Computed values

Q: What does r2SCAN+U+rVV10 give for KNiCoCl6 (P312)?
A: The average electron effective mass is 15.00 mₑ.

Task: estimate the r²SCAN result for Ca4Al2Si2O11 (C2).
Answer: average electron effective mass 0.53 mₑ

Q: What does r2SCAN+rVV10 give for Tl2UTe2Br2 (P-1)?
A: The average electron effective mass is 10.00 mₑ.

Q: What does r2SCAN+rVV10 give for BaLaO2I (P21/m)?
A: The average electron effective mass is 0.46 mₑ.

Q: What does r²SCAN give for K2MgWO2(PO4)2 (P4_12_12)?
A: The average electron effective mass is 16.00 mₑ.

Task: estimate the r2SCAN+rVV10 result for MgBeTe2 (P-4m2).
Answer: average electron effective mass 0.54 mₑ

Q: What does r2SCAN+U give for LaTi6O12 (Cm)?
A: The average electron effective mass is 6.00 mₑ.

Task: estimate the r2SCAN+rVV10 result for AlSiTe3 (P-31m).
Answer: average electron effective mass 0.42 mₑ

Q: What does r²SCAN give for Ca2GeS4 (P2_1)?
A: The average electron effective mass is 0.97 mₑ.

Q: What does r2SCAN+rVV10 give for CeCd3As3 (Cmcm)?
A: The average electron effective mass is 6.50 mₑ.

Task: estimate the r²SCAN result for Cd3TeO6 (R-3).
Answer: average electron effective mass 0.25 mₑ

Task: estimate the r²SCAN result for Na2CdSi2O6 (Pmn2_1).
Answer: average electron effective mass 0.47 mₑ

Task: estimate the r2SCAN+U result for Bi6FeNb3O18 (P1).
Answer: average electron effective mass 5.50 mₑ

Task: estimate the r2SCAN+rVV10 result for TlCaSBr (R3m).
Answer: average electron effective mass 1.20 mₑ

Task: estimate the r2SCAN+rVV10 result for 6H-rubidium magnesium chloride (P6_3/mmc).
Answer: average electron effective mass 0.45 mₑ

Q: What does r²SCAN give for La2HgO4 (C2/m)?
A: The average electron effective mass is 1.40 mₑ.

Q: What does r²SCAN give for BaMg2MnH8 (P-3m1)?
A: The average electron effective mass is 7.40 mₑ.

Task: estimate the r2SCAN+rVV10 result for FrAs2 (C2/m).
Answer: average electron effective mass 0.23 mₑ

Q: What does r²SCAN give for BaMgF6 (C2/m)?
A: The average electron effective mass is 6.10 mₑ.

Task: estimate the r2SCAN+rVV10 result for Ba5Sn2P6 (Pbam).
Answer: average electron effective mass 0.27 mₑ

Task: estimate the r²SCAN result for Cr2VSe4 (C2/m).
Answer: average electron effective mass 1.60 mₑ

Task: estimate the r2SCAN+U result for Sr3CoTa2O9 (P-3m1).
Answer: average electron effective mass 0.84 mₑ

Task: estimate the r²SCAN result for RbPuF5 (C2/c).
Answer: average electron effective mass 17.00 mₑ

Q: What does r²SCAN give for CuInHfS3 (P2_1/m)?
A: The average electron effective mass is 0.81 mₑ.